First-principles data

1. Sc6SeS5 in C2/m, no. 12, O-on-S substitution (OS) (site 2 of 3), 1 out of 20: LDA mean density of states in a window of roughly ±0.4 eV centred on EF 0.543 states/eV per atom
2. Hf4C3S in P6_3/mmc, no. 194: SCAN+rVV10 mean density of states in a window of roughly ±0.4 eV centred on EF 0.265 states/eV per atom
3. Ca2PdNi3As4 in P-4m2, Au substituting for Pd, 1 in 4: PBEsol mean density of states in a window of roughly ±0.4 eV centred on EF 0.519 states/eV per atom
4. Sr-Ni-Pt-Ga compound Sr4NiPt11Ga16 in I4mm, no. 107: HSE06 mean density of states in a window of roughly ±0.4 eV centred on EF 0.328 states/eV per atom
5. Zr4IrGa in I422: LAK mean density of states in a window of roughly ±0.4 eV centred on EF 0.935 states/eV per atom
6. Ta-Mo-Mn-Ru compound TaMo5Mn2Ru4 in I4mm, no. 107: HSE06 mean density of states in a window of roughly ±0.4 eV centred on EF 0.743 states/eV per atom
7. Hf3ZrN2 in C2/m: mBEEF mean density of states in a window of roughly ±0.4 eV centred on EF 0.646 states/eV per atom
8. Ta4GaAlC2 in P-6m2: LDA mean density of states in a window of roughly ±0.4 eV centred on EF 0.341 states/eV per atom
9. Hf-Pd-Zn compound Hf3Pd3Zn2 in P6_3/mcm, no. 193, Li-on-Pd substitution (LiPd), 1 out of 12: r2SCAN+rVV10+SOC mean density of states in a window of roughly ±0.4 eV centred on EF 0.585 states/eV per atom
10. IrAl2O6 (iridium aluminum oxide) in P4_2/mnm, no. 136, Hg-on-Al substitution (HgAl), 1 out of 8: PBEsol mean density of states in a window of roughly ±0.4 eV centred on EF 0.439 states/eV per atom
11. Mo-Ag compound Mo5Ag2 in I4/mmm, no. 139, In-on-Ag substitution (InAg), 1 out of 10: r2SCAN+SOC (remark: doubtful: the cells may differ in a second way, such as a distortion that only some of them made, so their differences needn't come from the stated change) mean density of states in a window of roughly ±0.4 eV centred on EF 0.673 states/eV per atom
12. BaPt4In6 in P-6m2, neutral In vacancy (12-fold site), 33-atom cell: r2SCAN+SOC mean density of states in a window of roughly ±0.4 eV centred on EF 0.386 states/eV per atom
13. ScHfZr2N in P2/m: mBEEF mean density of states in a window of roughly ±0.4 eV centred on EF 0.873 states/eV per atom
14. Ti3Pd2PtGe2Si in Amm2: PBEsol (remark: doubtful: the average over energy may be far from the value at the Fermi level itself, and can even change the other way) mean density of states in a window of roughly ±0.4 eV centred on EF 0.648 states/eV per atom
15. ordered La3Sn0.5Ge0.5 in P4/mmm, no. 123: HSE06 mean density of states in a window of roughly ±0.4 eV centred on EF 0.990 states/eV per atom
16. TiMoAlN in P-3m1: SG4 mean density of states in a window of roughly ±0.4 eV centred on EF 0.622 states/eV per atom
17. Ba-Mg-Zn-Ga compound BaMgZnGa2 in I-4m2, no. 119: HSE06 mean density of states in a window of roughly ±0.4 eV centred on EF 0.377 states/eV per atom
18. GeSiC3 in Imm2, B substituting for C (next to 3 C), 1 in 30: r2SCAN mean density of states in a window of roughly ±0.4 eV centred on EF 0.078 states/eV per atom
19. AuAsTe4 in C2/m, no. 12, neutral Te self-interstitial (Te_i), supercell size: 36 atoms: vdW-DF3-opt2 mean density of states in a window of roughly ±0.4 eV centred on EF 0.508 states/eV per atom
20. Y4RuCu2Zn in R-3m, Cd substituting for Cu, 1 in 8: optB88-vdW mean density of states in a window of roughly ±0.4 eV centred on EF 0.691 states/eV per atom
21. V-Ir-Al compound V2Ir3Al in P4/mmm, no. 123, Ga-on-Al substitution (Ga_Al), 1 out of 4: PBEsol mean density of states in a window of roughly ±0.4 eV centred on EF 0.778 states/eV per atom
22. Au-Cu compound Au13Cu3 in Amm2, no. 38, neutral Au vacancy (VAu) (site 2 of 7), supercell size: 32 atoms: r2SCAN mean density of states in a window of roughly ±0.4 eV centred on EF 0.259 states/eV per atom
23. L12 CrPt3 in Pm-3m: v2-sregTM mean density of states in a window of roughly ±0.4 eV centred on EF 1.038 states/eV per atom, spin polarisation of the electronic states near the Fermi level 54.82 %, highest spin moment of any atom 2.761 Bohr magnetons [measured: ordered moment 2.22 μB (for Cr, 300 K, ordered alloy)]
24. Sc-Ti-Pd compound ScTiPd6 in P4/mmm, no. 123, neutral Pd vacancy (VPd) (next to 8 Pd and 4 Ti), supercell size: 32 atoms: r2SCAN+rVV10 (remark: doubtful) mean density of states in a window of roughly ±0.4 eV centred on EF 0.433 states/eV per atom